Ag2CuAsS4 in I-4, Au_Ag (site 1 of 2), 1 in 8 by sX-LDA (remark: doubtful) → calculated widest band gap in the vicinity of the Fermi level 1.221 eV
BeCdZn2S4 in Cm, neutral Be vacancy (site 2 of 2), 32-atom cell, from the pure elements by DFT (PBEsol) → defect formation enthalpy ΔHf 3.9 eV
barium copper oxide Ba2CuO3 in Immm by HISS → DOS near EF (about ±0.4 eV) 0.096 states/eV per atom
Ta2CoAl3 in P63/mmc, neutral O interstitial, 36-atom cell, from the pure elements by optPBE-vdW (remark: doubtful: it includes the strain energy of another functional's geometry) → defect formation enthalpy ΔHf -1.6 eV
Sr-Sc-Sn compound SrScSn in P4/nmm by DFT (PBEsol) → formation enthalpy -0.6 eV atom⁻¹
La8Ge5Sb in I-4, neutral Sb_Ge (site 2 of 2), 28-atom cell, from the pure elements by vdW-DF2 (remark: doubtful: it includes the strain energy of another functional's geometry) → defect formation enthalpy ΔHf -0.3 eV
Rb3OI in Pm-3m, Cl_I, 1 in 7 by MS0 (remark: doubtful: it includes the strain energy of another functional's geometry) → energy of substitution -0.4 eV
iron antimonide Fe2Sb3 in R-3c, (10-11) surface, 7.8 Å film by AM05 → DOS near EF (about ±0.2 eV) 0.954 states/eV per atom, spin polarization around the Fermi energy -36.94 %, largest local magnetic moment (spin contribution) 2.341 μ_B
ordered In0.625Ga0.375Sb in P1, Ge_Ga (site 3 of 3), 1 in 6 by PET-MAD-S 1.6 (machine-learned potential) → energy of substitution 0.9 eV
NiTeS2 in R-3m, (11-20) surface, 6.8 Å film by r2SCAN meta-GGA → DOS near EF (about ±0.2 eV) 0.643 states/eV per atom
Zr-Rh-Ga compound ZrRhGa in P-62m, (10-10) surface, 6.2 Å film by HSE12s → calculated bandgap energy 0.0 eV
ordered ScRu2Ga0.5Al0.5 in P4/mmm, Cd_Ga, 1 in 4 by HSE06 hybrid DFT → DOS near EF (about ±0.4 eV) 0.714 states/eV per atom
Y3Ge2Si2 in C2/m by PET-OMat-S (machine-learned potential) → bulk modulus B 79 GPa
CaY2ZrP4 in P2/m by optB88-vdW → DOS near EF (about ±0.4 eV) 0.168 states/eV per atom
calcium arsenide CaAs2 in Pnma, (001) surface, 20.7 Å film by HISS → E_vac − EF 3.5 eV
zirconium telluride ZrTe3, neutral v_Te (next to 4 Zr) in a sheet, 32-atom cell, Te-rich by DFT-LDA (remark: doubtful: it includes the strain energy of another functional's geometry) → defect formation enthalpy ΔHf 2.1 eV
Zr-Co-Ga compound Zr3Co2Ga4 in P-6, neutral Co_Ga (12-fold site), 27-atom cell by r2SCAN meta-GGA (remark: doubtful) → average nearest-neighbor outward relaxation at the defect site -0.028 angstrom, maximum displacement of a host atom from its unrelaxed position 0.163 angstrom
nickel vanadium oxide NiVO4 in Imma, Ti_V, 1 in 6 by DFT (PBEsol) (remark: doubtful: the cell isn't fully relaxed) → DOS near EF (about ±0.4 eV) 0.472 states/eV per atom, spin polarization around the Fermi energy 4.17 %, total magnetization of the cell 0.477 μ_B, largest local magnetic moment (spin contribution) 0.105 μ_B
Hf5ZrN6 in R32, neutral N interstitial, 48-atom cell by vdW-DF2 → DOS near EF (about ±0.4 eV) 0.248 states/eV per atom
CaTi2Ir3 in P4/mmm, (110) surface, 8.6 Å film by r²SCAN+SOC → E_vac − EF 4.0 eV
Sc-Co-Sn compound Sc5Co4Sn in P4/mmm, (110) surface, 6.5 Å film by DFT (PBEsol) → DOS near EF (about ±0.2 eV) 0.994 states/eV per atom
magnesium manganese tin bromide Mg3MnSn2Br18 in P-1 by DFT (PBEsol) (remark: doubtful: it relaxed to a cell whose proportions differ from the given one's by over 8%) → net magnetization 0.1 μB per atom
ordered Cd0.5Hg0.5Te in I-42d, (110) surface, 9.2 Å film by HSE06 hybrid DFT → average nearest-neighbor distance ⟨dNN⟩ 2.780 angstrom, extent of the slab's atomic coordinates along the surface normal 7.464 angstrom, minimum nearest-neighbour distance 2.772 angstrom
hafnium oxide Hf4O in Pm-3m, Ti_Hf (14-fold site), 1 in 32 by optPBE-vdW (remark: doubtful: it includes the strain energy of another functional's geometry) → energy of substitution 0.1 eV